Simulation summary

Q: What does r2SCAN+rVV10 with HSE06 band edges give for a S-on-Ga antisite defect (S_{Ga}) in bismuth gallium sulfide Bi3GaS6 in Cmc2_1?
A: The full width at half maximum of the emission band at 300 K for electron capture at charge 0 is 0.32 eV.

Task: estimate the DFT-r2SCAN result for interstitial Na diffusion in GaP (gallium(III) phosphide) (charge state +1).
Answer: E_mig for 3D diffusion 1.13 eV